Calculated properties

We ran DFT (PBEsol) on a neutral Co vacancy (next to 10 Co and 2 Ta) in TaCo8 in I4/mmm (27-atom cell) and found that its electronic DOS in a window of about ±0.4 eV centered on the Fermi energy is 1.190 states/eV per atom, its spin polarisation in the vicinity of the Fermi level is -51.60 %, its total spin moment per cell is 28.6 μB and its maximum local spin moment is 1.490 μB.
We ran PET-MAD-S 1.6 (machine-learned potential) on Sc3BiS6 in P2_1/m and found that its formation energy from the elements is -1.75 eV atom⁻¹.
We ran DFT (r2SCAN) on the (11-20) surface of InAlPSb in P3m1 (8.5 Å film) and found that its ionization energy is 5.18 eV.
We ran r²SCAN+SOC on a substitutional gallium impurity at the aluminum site in β1-Cu3Al in Fm-3m (1 in 8) and found that its electronic DOS in a window of about ±0.4 eV centered on the Fermi energy is 0.263 states/eV per atom.
When Ba2SrAlO in P4/mmm is calculated with r²SCAN+rVV10, the formation energy from the elements is -1.26 eV atom⁻¹.
We ran DFT (r2SCAN) on a substitutional magnesium impurity at the copper site in dicalcium cuprate in Immm (1 in 5) and found that its electronic DOS in a window of about ±0.4 eV centered on the Fermi energy is 0.124 states/eV per atom.
We ran DFT (r2SCAN) on In substituting for Sn (site 6 of 7) in Sn7Si9 in Pmm2 (1 in 14) and found that its energy of substitution is 0.03 eV.
When a hcp aluminium(10-11) slab (19.6 Å film) is calculated with TASK, the electronic DOS in a window of about ±0.2 eV centered on the Fermi energy is 0.331 states/eV per atom.
We ran r²SCAN+D3(BJ) on a substitutional zinc impurity at the ruthenium site in WC-type ruthenium monoboride (12.5% Zn) and found that its electronic DOS in a window of about ±0.4 eV centered on the Fermi energy is 0.228 states/eV per atom.
We ran hybrid DFT (HSE06) on a substitutional vanadium impurity at the palladium site in pyrite-type palladium diselenide (1 in 8) and found that its energy of substitution is -0.74 eV.
We ran DFT (r2SCAN) on a substitutional titanium impurity at the tantalum site (site 2 of 2) in Ta3Nb4C7 in R-3m (16.7% Ti) and found that its unit-cell edge length a is 3.158 angstrom, its unit-cell edge length c is 54.12 angstrom, its avg. dopant–NN distance (6 neighbors) is 2.202 angstrom and its volumetric strain based on volume per atom is -0.580 %.
We ran DFT-LDA on a neutral Bi-on-Te antisite in BiSbTe in Pnma (24-atom cell, from the pure elements) (remark: doubtful: it includes the strain energy of another functional's geometry) and found that its E_form is 0.63 eV.
We ran DFT (r2SCAN) on Zr3TaWC5 in R3m and found that its electronic DOS in a window of about ±0.4 eV centered on the Fermi energy is 0.254 states/eV per atom.
We ran DFT (r2SCAN) on a substitutional nickel impurity at the cobalt site (site 3 of 3) in Co3Al4 in R3m (16.7% Ni) and found that its electronic DOS in a window of about ±0.4 eV centered on the Fermi energy is 0.563 states/eV per atom, its spin polarisation in the vicinity of the Fermi level is -37.41 %, its total spin moment per cell is 7.35 μB and its maximum local spin moment is 1.732 μB.
When a pyrite-type SnN2(001) slab (7.6 Å film) is calculated with HSE12s, the calculated minimum direct band gap is 1.531 eV.
We ran hybrid DFT (HSE06) on a substitutional sulfur impurity at the phosphorus site in palladium triphosphide in Im-3 (1 in 24) and found that its energy of substitution is 0.56 eV.
We ran r²SCAN+D3(BJ) on a Ba2YO3F(100) slab in P4/nmm (6.5 Å film) and found that its surface energy σ is 0.88 J m-2.
We ran PBEsol+DMFT on the (100) surface of AgCuTeO in P4/nmm (5.6 Å film) and found that its largest long-lived d-shell local moment in the paramagnetic state is 0.469 μB, its largest instantaneous d-shell magnetic moment is 0.876 μB and its QP mass enhancement is 2.375.
We ran r²SCAN+SOC on an YIr2GaSi(100) slab in P4/nmm (6.1 Å film) and found that its work function Φ is 4.31 eV.
When a substitutional nitrogen impurity at the oxygen site in RbAgO2 in Pmmm (1 in 16) is calculated with DFT (r2SCAN), the total spin moment per cell is 1 μB and the maximum local spin moment is 0.812 μB.
We ran hybrid DFT (HSE06) on K2CaSn2S4 in C2/m and found that its calculated Eg is 1.68 eV.
When a PbB2Se4(100) slab in I422 (3.7 Å film) is calculated with DFT (PBEsol), the ionization energy is 5.22 eV.
When MgLa2Co2 in Immm is calculated with MACE-MPA-0 (machine-learned potential) (remark: doubtful: it relaxed to a cell whose proportions differ from the given one's by over 8%), the wavenumber of the lowest-lying optical phonon at the Brillouin zone centre (negative if imaginary) is 66.85 cm-1.
When a substitutional tin impurity at the zirconium site in ZrTa2NbN4 in P4mm (1 in 4) is calculated with r²SCAN+SOC, the energy of substitution is 6.49 eV.